Relaxed structures from a DFT study of these cases:
- H2 adsorbed on amorphous WO3 with 4.1 OH per nm² (a model of tungsten's native oxide), carrying the product of Ru(PhEt)(Et-chd) → Ru(PhEt)* + Et-chd
- the reaction Ru(PhEt)* + H2 → RuH(PhEt)* + H* (with that H on an atom that held the fragment) on amorphous WO3 with 4.1 OH per nm² (a model of tungsten's native oxide), carrying the product of Ru(PhEt)(Et-chd) → Ru(PhEt)* + Et-chd
- the reaction Ru(PhEt)* + H2 → Ru(H2)* + PhEt on amorphous WO3 with 4.1 OH per nm² (a model of tungsten's native oxide), carrying the product of Ru(PhEt)(Et-chd) → Ru(PhEt)* + Et-chd
- the reaction Ru(PhEt)* + H2 → RuH(PhEt·H)* on amorphous WO3 with 4.1 OH per nm² (a model of tungsten's native oxide), carrying the product of Ru(PhEt)(Et-chd) → Ru(PhEt)* + Et-chd

They can include metastable forms and reference structures, such as a clean host or a free molecule. Learned potentials proposed many of the starting structures, and made any amorphous part.

A slab (C8H16O75RuW24), relaxed in r2SCAN+rVV10 with the first 41 atoms held:
124
Lattice="13 0 0 -6.5 11.2583 0 0 0 30" pbc="T T F"
O 9.265 6.312 6
O 4.03 7.802 6.834
O 5.083 1.396 6.901
O 6.802 7.093 6.995
W 8.525 6.497 7.505
O 9.619 2.319 7.848
W 5.19 7.299 7.954
O -4.59 11.031 8.09
O 8.461 4.839 8.161
O -3.351 7.589 8.39
W 5.209 1.922 8.495
O -0.436 8.037 8.541
O 4.078 3.421 8.591
O 6.772 2.964 8.651
O 0 2.267 8.779
O 4.562 5.848 8.786
O 1.914 5.646 9.039
W 8.707 3.062 9.056
O 5.324 8.605 9.173
O 6.236 0.538 9.312
O -2.498 9.727 9.434
O 3.776 1.086 9.534
O 7.17 6.813 9.628
W -1.751 8.041 9.59
W 3.143 4.679 9.686
W -3.952 10.958 9.659
O -5.116 9.355 10.006
O -2.032 6.262 10.066
O 8.383 1.628 10.191
O 9.856 3.882 10.182
O 2.038 3.284 10.321
W 0.402 2.379 10.408
O 1.269 0.734 10.642
W 6.707 8.163 10.662
O -0.513 4.042 10.75
W 7.045 0.512 11.014
O 11.819 1.503 11.228
O 2.555 7.682 11.188
O 1.342 10.29 11.179
O 3.686 5.254 11.291
O -0.996 8.367 11.286
W -1.914 4.959 11.412
O 5.703 9.829 11.362
O 5.272 7.296 11.659
O 5.369 0.185 11.754
O -3.511 10.379 11.791
O 9.263 5.692 12.038
O 7.751 7.844 12.202
W 5.127 11.249 12.237
W 3.584 7.003 12.338
O -0.992 6.106 12.446
O 7.232 1.66 12.532
O 3.235 1.673 12.681
O 3.472 10.969 12.743
O 10.647 3.713 12.801
W 3.882 0.122 12.947
O 0.618 2.887 12.964
W -0.72 8.143 13.174
W 8.746 6.769 13.36
O -2.717 7.659 13.437
O 0.992 8.665 13.37
O 2.408 5.985 13.528
O 3.567 8.418 13.584
O 12.605 0.025 13.703
O -1.394 9.675 13.66
O 7.251 5.806 14.033
O 4.685 5.833 14.152
O 5.305 0.878 14.276
W 6.81 1.818 14.347
O 8.616 2.835 14.33
W 2.435 9.746 14.44
O 6.091 3.417 14.476
O -3.72 10.874 14.532
O 1.443 11.24 14.458
W 0.712 3.262 14.645
W 10.163 3.659 14.593
O 9.677 5.415 14.68
O 10.912 1.775 14.809
O -0.582 7.137 14.837
O 2.6 3.492 14.858
O -0.925 4.044 14.938
O 8.184 8.164 14.852
H -1.386 6.619 15.005
W 3.104 5.306 15.151
H 0.492 5.851 15.382
O 3.987 10.449 15.355
W 6.115 5.394 15.453
O 0.425 1.761 15.58
O 1.106 5.095 15.564
W -4.652 9.763 15.614
W 11.782 0.474 15.727
O 1.865 8.959 15.861
O 6.717 10.428 16.125
O 4.487 4.655 16.236
H 2.367 7.543 16.232
O 7.157 1.769 16.264
O 2.929 6.717 16.304
O 6.228 6.826 16.36
H 7.341 3.405 16.52
H 7.775 1.119 16.611
O 10.011 3.554 16.616
O 7.333 4.401 16.599
O -3.744 9.54 17.039
H 10.556 2.887 17.061
O 11.378 0.964 17.319
Ru 8.953 4.878 17.873
H -2.714 7.577 17.99
H 7.83 7.563 18.351
C -3.165 6.788 18.576
H 5.874 3.787 18.83
H -1.357 5.603 18.767
H 5.891 6.335 18.811
C 8.44 6.787 18.797
C -2.405 5.681 19.027
C 7.794 5.729 19.505
C 6.295 5.755 19.645
C 5.613 4.393 19.699
H 4.531 4.52 19.7
C 9.975 4.638 19.774
C 8.587 4.674 20.041
H 10.562 3.781 20.082
H 5.877 3.834 20.599
H 8.119 3.849 20.562
H 6.056 6.324 20.552

A slab (C8H16O75RuW24), relaxed in r2SCAN+rVV10 with the first 41 atoms held:
124
Lattice="13 0 0 -6.5 11.2583 0 0 0 30" pbc="T T F"
O 9.265 6.312 6
O 4.03 7.802 6.834
O 5.083 1.396 6.901
O 6.802 7.093 6.995
W 8.525 6.497 7.505
O 9.619 2.319 7.848
W 5.19 7.299 7.954
O -4.59 11.031 8.09
O 8.461 4.839 8.161
O -3.351 7.589 8.39
W 5.209 1.922 8.495
O -0.436 8.037 8.541
O 4.078 3.421 8.591
O 6.772 2.964 8.651
O 0 2.267 8.779
O 4.562 5.848 8.786
O 1.914 5.646 9.039
W 8.707 3.062 9.056
O 5.324 8.605 9.173
O 6.236 0.538 9.312
O -2.498 9.727 9.434
O 3.776 1.086 9.534
O 7.17 6.813 9.628
W -1.751 8.041 9.59
W 3.143 4.679 9.686
W -3.952 10.958 9.659
O -5.116 9.355 10.006
O -2.032 6.262 10.066
O 8.383 1.628 10.191
O 9.856 3.882 10.182
O 2.038 3.284 10.321
W 0.402 2.379 10.408
O 1.269 0.734 10.642
W 6.707 8.163 10.662
O -0.513 4.042 10.75
W 7.045 0.512 11.014
O 11.819 1.503 11.228
O 2.555 7.682 11.188
O 1.342 10.29 11.179
O 3.686 5.254 11.291
O -0.996 8.367 11.286
W -1.942 4.985 11.426
O 5.721 9.837 11.382
O 5.369 0.123 11.725
O 5.261 7.305 11.66
O -3.525 10.389 11.751
O 9.33 5.624 12.111
O 7.774 7.784 12.176
W 5.143 11.251 12.261
O -0.981 6.107 12.441
W 3.577 7.028 12.357
O 7.147 1.671 12.507
O 3.278 1.718 12.554
O 3.485 10.963 12.731
O 10.711 3.644 12.784
W 3.869 0.16 12.895
O 0.588 2.913 13.018
W -0.736 8.145 13.184
W 8.729 6.744 13.421
O 0.95 8.681 13.369
O 2.411 5.967 13.517
O -2.7 7.557 13.529
O 3.539 8.416 13.6
O -1.477 9.649 13.664
O 6.106 11.257 13.742
O 7.227 5.749 14.027
O 8.538 2.804 14.204
O 4.683 5.81 14.155
O 5.247 0.861 14.253
O 7.894 0.007 14.423
W 6.786 1.768 14.358
O -3.84 10.981 14.405
W 10.163 3.449 14.498
W 2.451 9.782 14.486
O 6.053 3.373 14.572
O 10.889 1.735 14.719
W 0.665 3.292 14.698
O -0.556 7.098 14.841
O 2.57 3.503 14.914
O 9.629 5.262 14.938
H -1.326 6.509 14.922
O 8.178 8.199 14.85
O -0.964 4.064 15.021
W 3.094 5.31 15.155
H 0.5 5.917 15.32
W 6.106 5.338 15.45
O 3.929 10.493 15.362
W -4.67 9.843 15.54
O 0.404 1.771 15.622
O 1.093 5.147 15.56
W 11.825 0.468 15.79
O 1.809 8.986 15.876
H 2.349 7.569 16.213
O 6.71 10.379 16.179
O 7.171 1.726 16.263
O 4.474 4.675 16.266
O 2.928 6.752 16.273
O 6.257 6.772 16.36
O 9.826 3.244 16.533
H 7.456 3.422 16.537
H 7.798 1.059 16.564
O 7.418 4.413 16.596
H -2.501 7.825 16.768
O -3.658 9.739 16.911
H 10.412 2.668 17.053
Ru 9.398 5.141 17.118
O 11.34 0.987 17.35
H -0.832 6.046 17.332
C -2.745 7.079 17.512
C -1.795 6.069 17.825
H 8.223 7.78 17.772
C -4.037 7.057 18.077
C -2.18 5.022 18.694
H 6.489 6.326 18.693
H -1.513 4.178 18.836
C 8.569 5.991 18.933
C 9.515 4.982 19.258
C 7.165 5.908 19.441
H 6.89 4.86 19.581
H 9.203 4.123 19.839
H 7.286 7.729 20.622
C 7.033 6.677 20.759
H 6.008 6.62 21.125
H 7.694 6.267 21.526

A slab (H8O75RuW24), relaxed in r2SCAN+rVV10 with the first 41 atoms held:
108
Lattice="13 0 0 -6.5 11.2583 0 0 0 30" pbc="T T F"
O 9.265 6.312 6
O 4.03 7.802 6.834
O 5.083 1.396 6.901
O 6.802 7.093 6.995
W 8.525 6.497 7.505
O 9.619 2.319 7.848
W 5.19 7.299 7.954
O -4.59 11.031 8.09
O 8.461 4.839 8.161
O -3.351 7.589 8.39
W 5.209 1.922 8.495
O -0.436 8.037 8.541
O 4.078 3.421 8.591
O 6.772 2.964 8.651
O 0 2.267 8.779
O 4.562 5.848 8.786
O 1.914 5.646 9.039
W 8.707 3.062 9.056
O 5.324 8.605 9.173
O 6.236 0.538 9.312
O -2.498 9.727 9.434
O 3.776 1.086 9.534
O 7.17 6.813 9.628
W -1.751 8.041 9.59
W 3.143 4.679 9.686
W -3.952 10.958 9.659
O -5.116 9.355 10.006
O -2.032 6.262 10.066
O 8.383 1.628 10.191
O 9.856 3.882 10.182
O 2.038 3.284 10.321
W 0.402 2.379 10.408
O 1.269 0.734 10.642
W 6.707 8.163 10.662
O -0.513 4.042 10.75
W 7.045 0.512 11.014
O 11.819 1.503 11.228
O 2.555 7.682 11.188
O 1.342 10.29 11.179
O 3.686 5.254 11.291
O -0.996 8.367 11.286
W -1.929 4.94 11.434
O 5.689 9.814 11.369
O 5.277 7.279 11.635
O 5.356 0.207 11.739
O -3.49 10.353 11.753
O 9.187 5.702 11.923
O 7.729 7.974 12.236
W 5.087 11.245 12.215
W 3.58 7.026 12.362
O 7.253 1.628 12.543
O -1.025 6.1 12.456
O 3.141 1.589 12.737
O 3.432 11.005 12.726
O 10.64 3.72 12.819
W 3.88 0.072 12.951
O 0.597 2.856 12.955
W -0.718 8.148 13.171
W 8.74 6.762 13.25
O -2.77 7.74 13.333
O 0.999 8.635 13.377
O 2.4 5.979 13.479
O 3.581 8.445 13.57
O 12.523 0.102 13.69
O -1.337 9.7 13.666
O 7.16 5.997 13.918
O 4.677 5.819 14.089
O 5.264 0.94 14.244
W 6.785 1.858 14.362
O 8.662 2.741 14.41
O 6.184 3.492 14.412
O 9.609 5.448 14.53
W 2.422 9.752 14.473
O -3.673 10.65 14.506
O 1.415 11.22 14.489
W 0.733 3.207 14.64
W 10.191 3.582 14.637
O 2.61 3.455 14.784
O -0.656 7.135 14.818
H -1.417 6.541 14.91
O -0.911 4.002 14.956
W 3.14 5.272 15.11
O 10.886 1.796 15.16
O -4.486 7.848 15.328
O 3.985 10.43 15.345
H 0.505 5.775 15.428
W 6.151 5.563 15.467
O 0.451 1.698 15.577
O 1.134 5.032 15.556
W -4.527 9.629 15.731
W 11.847 0.381 15.786
O 1.836 8.943 15.871
O 6.78 10.245 15.931
O 4.515 4.644 16.158
O 2.938 6.7 16.229
H 2.351 7.504 16.209
O 7.04 1.774 16.269
O 5.87 7.036 16.26
Ru 8.818 5.972 16.357
O 9.894 4.103 16.581
H 7.486 1.022 16.672
H 7.155 3.536 16.742
O 7.112 4.519 16.767
O -3.741 9.815 17.221
H 10.559 3.938 17.256
O 11.639 0.571 17.46
H 7.999 6.639 17.662
H 8.738 6.273 18.01

A slab (H8O75RuW24), relaxed in r2SCAN+rVV10 with the first 41 atoms held:
108
Lattice="13 0 0 -6.5 11.2583 0 0 0 30" pbc="T T F"
O 9.265 6.312 6
O 4.03 7.802 6.834
O 5.082 1.396 6.901
O 6.802 7.093 6.996
W 8.525 6.497 7.505
O 9.619 2.319 7.848
W 5.19 7.299 7.954
O -4.59 11.031 8.09
O 8.461 4.839 8.161
O -3.351 7.589 8.39
W 5.209 1.922 8.495
O -0.436 8.037 8.541
O 4.078 3.421 8.591
O 6.772 2.964 8.651
O 0 2.267 8.779
O 4.562 5.848 8.786
O 1.914 5.646 9.039
W 8.707 3.062 9.056
O 5.324 8.605 9.173
O 6.236 0.538 9.312
O -2.498 9.728 9.434
O 3.776 1.086 9.534
O 7.17 6.813 9.628
W -1.751 8.041 9.59
W 3.144 4.679 9.686
W -3.952 10.958 9.659
O -5.116 9.355 10.006
O -2.032 6.262 10.066
O 8.383 1.628 10.191
O 9.856 3.882 10.182
O 2.038 3.284 10.321
W 0.402 2.379 10.408
O 1.269 0.734 10.642
W 6.707 8.163 10.662
O -0.513 4.042 10.75
W 7.045 0.512 11.014
O 11.819 1.503 11.228
O 2.555 7.682 11.188
O 1.342 10.29 11.179
O 3.686 5.254 11.291
O -0.996 8.367 11.286
W -1.929 4.94 11.435
O 5.689 9.814 11.369
O 5.277 7.279 11.635
O 5.356 0.206 11.739
O -3.49 10.353 11.753
O 9.186 5.702 11.922
O 7.729 7.974 12.235
W 5.087 11.245 12.216
W 3.58 7.027 12.363
O 7.253 1.627 12.544
O -1.024 6.101 12.456
O 3.143 1.591 12.734
O 3.432 11.006 12.726
O 10.64 3.721 12.819
W 3.88 0.073 12.95
O 0.599 2.854 12.955
W -0.718 8.149 13.171
W 8.742 6.763 13.25
O -2.77 7.743 13.329
O 0.999 8.635 13.377
O 2.401 5.979 13.48
O 3.581 8.446 13.57
O 12.522 0.102 13.691
O -1.336 9.701 13.666
O 7.161 5.999 13.92
O 4.678 5.82 14.091
O 5.264 0.942 14.243
W 6.785 1.86 14.363
O 8.664 2.741 14.412
O 6.185 3.494 14.413
O 9.612 5.452 14.527
W 2.421 9.751 14.475
O -3.672 10.654 14.505
O 1.415 11.219 14.491
W 0.735 3.207 14.64
W 10.192 3.584 14.639
O 2.612 3.455 14.783
O -0.658 7.136 14.817
H -1.416 6.536 14.904
O -0.909 4.002 14.954
W 3.141 5.271 15.111
O 10.888 1.797 15.163
O -4.484 7.852 15.328
O 3.985 10.429 15.347
H 0.507 5.772 15.434
W 6.152 5.567 15.469
O 0.452 1.698 15.577
O 1.136 5.03 15.558
W -4.526 9.633 15.731
W 11.846 0.382 15.788
O 1.835 8.942 15.873
O 6.78 10.247 15.932
O 4.517 4.645 16.16
O 2.939 6.7 16.229
H 2.35 7.502 16.21
O 7.039 1.775 16.27
O 5.87 7.039 16.262
Ru 8.823 5.979 16.357
O 9.896 4.111 16.581
H 7.483 1.022 16.674
H 7.155 3.539 16.743
O 7.114 4.522 16.767
O -3.739 9.82 17.221
H 10.549 3.929 17.265
O 11.639 0.569 17.463
H 8 6.638 17.661
H 8.75 6.291 18.007
